First-principles data

We ran optB86b-vdW on tellurium substituting for arsenic (site 1 of 3) in Al6PAs5 in C222 (1 in 10) and found that its computed max. energy gap near EF is 1.212 eV and its computed HOMO-LUMO gap is 0.000 eV.

When gold substituting for vanadium in scheelite-type lutetium orthovanadate in I41/a (1 in 4) is calculated with r2SCAN, the computed max. energy gap near EF is 1.341 eV and the computed HOMO-LUMO gap is 1.341 eV. When undoped LuVO4 (I41/amd) is measured, the band gap is 3.8 eV (single crystal).

When selenium substituting for bismuth (site 2 of 2) in barium bismuthate (BaBiO3) in R3 (1 in 8) is calculated with mBEEF (remark: doubtful), the computed max. energy gap near EF is 1.381 eV.

When Ga4Al3P4As3 in Cm is calculated with HSE06, the computed max. energy gap near EF is 2.098 eV and the computed HOMO-LUMO gap is 2.098 eV.

When SrPb3S4 in Cmmm is calculated with HSE06, the computed max. energy gap near EF is 1.253 eV and the computed HOMO-LUMO gap is 1.253 eV.

When ScCuSe2 in P2/m is calculated with HSE06, the computed max. energy gap near EF is 1.047 eV and the computed HOMO-LUMO gap is 1.047 eV.

We ran HSE06 on Sb substituting for Te (next to 1 Ag and 2 In) in AgIn4AlTe8 in P-42m (1 in 16) (remark: doubtful: a missing or small moment may come from starting with too little spin, or none) and found that its computed max. energy gap near EF is 0.466 eV, its computed HOMO-LUMO gap is 0.000 eV, its net spin magnetization integrated over the cell is 0.000 μ_B and its largest atomic spin magnetic moment is 0.000 μ_B.

We ran HSE06 on a neutral zinc vacancy (site 4 of 7) in ordered Hg0.125Zn0.875S0.5Te0.5 in P3m1 (48-atom cell) and found that its computed max. energy gap near EF is 0.565 eV and its computed HOMO-LUMO gap is 0.000 eV.

We ran r2SCAN+D3(BJ)-ATM on As substituting for Si in TaIrSi in F-43m (1 in 16) (remark: doubtful: the moment doesn't fit the electron count, so bands are partly filled on this k-mesh) and found that its computed max. energy gap near EF is 0.938 eV and its computed HOMO-LUMO gap is 0.000 eV.

When a neutral mercury antisite on the lead site (site 2 of 2) in Pb2Sn3HgS6 in P1 (36-atom cell) is calculated with vdW-DF-cx, the computed max. energy gap near EF is 0.399 eV and the computed HOMO-LUMO gap is 0.399 eV.

When a sheet of Na2PdCl6 is calculated with HSEsol, the computed max. energy gap near EF is 3.065 eV and the computed HOMO-LUMO gap is 3.065 eV.

When bromine substituting for chlorine (2-fold site) in H8CdCuO4Cl4 in P-1 (1 in 12) is calculated with PBEsol (remark: doubtful), the computed max. energy gap near EF is 2.175 eV and the computed HOMO-LUMO gap is 0.664 eV.

We ran HISS on a neutral oxygen vacancy (site 1 of 4) in CaPbTi2O6 in Amm2 (30-atom cell) and found that its computed max. energy gap near EF is 3.012 eV and its computed HOMO-LUMO gap is 1.267 eV.

When sodium substituting for calcium in monocalcium aluminate (CaAl2O4) in P21/m (1 in 4) is calculated with r2SCAN, the computed max. energy gap near EF is 6.008 eV and the computed HOMO-LUMO gap is 0.000 eV.

When Fr2ZnSe2 in Ibam is calculated with r2SCAN, the computed max. energy gap near EF is 2.252 eV and the computed HOMO-LUMO gap is 2.252 eV.

We ran LAK on bismuth substituting for germanium (next to 2 S and 1 Se) in ordered Sn0.5Ge0.5S0.5Se0.5 in Pm (12.5% Bi) and found that its computed max. energy gap near EF is 0.901 eV and its computed HOMO-LUMO gap is 0.000 eV.